Calculated properties

B3LYP-D4/C-PCM gives the intermediate in the aqueous cleavage of the Si-O bond of Si(OH)3-OSiH3 (a cluster model of SiO2) by acetic acid (3 further explicit waters, etchant at 1 mol/L, associative path; at this point: adduct) a length of the Si–O bond to the leaving group of 1.745 Å.